DFT results

Within rev-vdW-DF2//r2SCAN+rVV10, the reaction O-H* + MoF6 → O-MoF5* + HF (first ligand exchange) on hydroxylated m-HfO2(-111), OH_t = 2.3 nm⁻² and OH_br = 2.3 nm⁻² (t = terminal, br = bridging) (1.31 nm² cell) (remark: not checked against measurements; includes a rearrangement after desorption; other bonds change too) is found to have a desorption energy of the volatile product of -0.29 eV. Within HSE06 (partly with r2SCAN force constants) + T-matrix and Boltzmann transport, a silicon dopant on an antimony site in zinc-blende GaSb (charge -1, no free-carrier scattering, 1e20 defects/cm³) (remark: the same calculation in r2SCAN missed its lab check on dopants that give free carriers; the defect's scattering is probably a little low) is found to have a mode-averaged phonon-defect scattering rate at 0.5 THz with only the interatomic force constants (IFCs) perturbed of 0.0013 ns⁻¹, a mode-averaged phonon-defect scattering rate at 1 THz with only the interatomic force constants (IFCs) perturbed of 0.052 ns⁻¹, a mode-averaged phonon-defect scattering rate at 1.5 THz with only the interatomic force constants (IFCs) perturbed of 1.9 ns⁻¹, a mode-averaged phonon-defect scattering rate at 2 THz with only the interatomic force constants (IFCs) perturbed of 8.8 ns⁻¹ and a mode-averaged phonon-defect scattering rate at 3 THz with only the interatomic force constants (IFCs) perturbed of 0.96 ns⁻¹.